Sr<sub>8</sub>RhPt<sub>2</sub> (space group #12) | r²SCAN | field gradient Vzz (Rh): -2.66 ×10²¹ V/m² | field gradient's asymmetry (Rh): 0.31
Ti<sub>6</sub>Al<sub>2</sub>N (space group #164) | r²SCAN | field gradient Vzz (Ti): -4.90 ×10²¹ V/m² | field gradient's asymmetry (Ti): 0.60 | quadrupole coupling size (Ti): 29.2 MHz | highest NQR line (Ti): 6.03 MHz | field gradient Vzz (Al): -0.26 ×10²¹ V/m² | field gradient's asymmetry (Al): 0.00
Ta<sub>5</sub>Mo<sub>2</sub> (space group #2) | r²SCAN | field gradient Vzz (Mo): -1.72 ×10²¹ V/m² | field gradient's asymmetry (Mo): 0.36 | quadrupole coupling size (Mo): 0.914 MHz | highest NQR line (Mo): 0.267 MHz
Au5Ga2Bi2 (space group P-1) | r²SCAN | field gradient Vzz (Ga): 8.35 ×10²¹ V/m² | field gradient's asymmetry (Ga): 0.40 | quadrupole coupling size (Ga): 34.5 MHz | highest NQR line (Ga): 17.7 MHz | field gradient Vzz (Bi): 22.2 ×10²¹ V/m² | field gradient's asymmetry (Bi): 0.34
K2ScU3O11 (space group C2/c) | r²SCAN+U | field gradient Vzz (K): 0.61 ×10²¹ V/m² | field gradient's asymmetry (K): 0.37 | quadrupole coupling size (K): 0.893 MHz | highest NQR line (K): 0.456 MHz | field gradient Vzz (Sc): -3.53 ×10²¹ V/m² | field gradient's asymmetry (Sc): 0.32
Ba<sub>2</sub>ThIrO<sub>6</sub> (space group #225) | r²SCAN | field gradient Vzz (Ba): 0.00 ×10²¹ V/m² | field gradient Vzz (Th): 0.00 ×10²¹ V/m² | field gradient Vzz (Ir): 0.00 ×10²¹ V/m² | field gradient Vzz (O): 5.53 ×10²¹ V/m² | field gradient's asymmetry (O): 0.00 | quadrupole coupling size (O): 3.43 MHz
ScFe<sub>12</sub> (space group #139) | r²SCAN | field gradient Vzz (Sc): -1.08 ×10²¹ V/m² | field gradient's asymmetry (Sc): 0.00 | quadrupole coupling size (Sc): 5.73 MHz | highest NQR line (Sc): 1.23 MHz
KCr(CO<sub>3</sub>)(PO<sub>4</sub>) (space group #4) | r²SCAN+U | field gradient Vzz (K): -2.26 ×10²¹ V/m² | field gradient's asymmetry (K): 0.68 | quadrupole coupling size (K): 3.29 MHz | highest NQR line (K): 1.77 MHz | field gradient Vzz (Cr): -7.54 ×10²¹ V/m² | field gradient's asymmetry (Cr): 0.13
EuOsRhSi2 (space group I-4m2) | r²SCAN | field gradient Vzz (Eu): -14.8 ×10²¹ V/m² | field gradient's asymmetry (Eu): 0.00 | quadrupole coupling size (Eu): 323 MHz | highest NQR line (Eu): 96.9 MHz | field gradient Vzz (Rh): 4.85 ×10²¹ V/m² | field gradient's asymmetry (Rh): 0.00
C<sub>5</sub>H<sub>5</sub>NICl (space group #2) | r²SCAN+rVV10 | field gradient Vzz (N): 1.99 ×10²¹ V/m² | field gradient's asymmetry (N): 0.38 | quadrupole coupling size (N): 0.983 MHz | highest NQR line (N): 0.830 MHz | field gradient Vzz (I): 6.97 ×10²¹ V/m² | field gradient's asymmetry (I): 0.15
Rb<sub>2</sub>TlTaO<sub>4</sub> (space group #82) | r²SCAN | field gradient Vzz (Tl): 22.5 ×10²¹ V/m² | field gradient's asymmetry (Tl): 0.00 | field gradient Vzz (Ta): 1.11 ×10²¹ V/m² | field gradient's asymmetry (Ta): 0.00 | quadrupole coupling size (Ta): 85.4 MHz | highest NQR line (Ta): 18.3 MHz
Mn<sub>3</sub>Fe(PO<sub>4</sub>)<sub>6</sub> (space group #146) | r²SCAN+U | field gradient Vzz (Fe): 0.09 ×10²¹ V/m² | field gradient's asymmetry (Fe): 0.00
VGe<sub>2</sub> (space group #70) | r²SCAN | field gradient Vzz (V): -4.69 ×10²¹ V/m² | field gradient's asymmetry (V): 0.30 | quadrupole coupling size (V): 5.90 MHz | highest NQR line (V): 1.25 MHz
Y<sub>2</sub>Fe<sub>3</sub>Ru (space group #194) | r²SCAN | field gradient Vzz (Y): -1.54 ×10²¹ V/m² | field gradient's asymmetry (Y): 0.00 | field gradient Vzz (Fe): -5.10 ×10²¹ V/m² | field gradient's asymmetry (Fe): 0.12 | field gradient Vzz (Ru): -6.03 ×10²¹ V/m² | field gradient's asymmetry (Ru): 0.00
Ba2AsS3Cl (space group Pnma) | r²SCAN+rVV10 | field gradient Vzz (As): -20.4 ×10²¹ V/m² | field gradient's asymmetry (As): 0.06 | quadrupole coupling size (As): 153 MHz | highest NQR line (As): 76.6 MHz | field gradient Vzz (Cl): -2.19 ×10²¹ V/m² | field gradient's asymmetry (Cl): 0.07
Sr<sub>2</sub>Zn<sub>3</sub>In<sub>4</sub>Ga (space group #115) | r²SCAN | field gradient Vzz (Sr): 2.24 ×10²¹ V/m² | field gradient's asymmetry (Sr): 0.51 | quadrupole coupling size (Sr): 16.5 MHz | highest NQR line (Sr): 2.70 MHz | field gradient Vzz (Ga): -4.41 ×10²¹ V/m² | field gradient's asymmetry (Ga): 0.00